DFT results

formula & method & maximum local spin moment [μ_B] \\
\hline
haydeeite (MgH6Cu3O6Cl2) & r²SCAN+D4 & 0.671 \\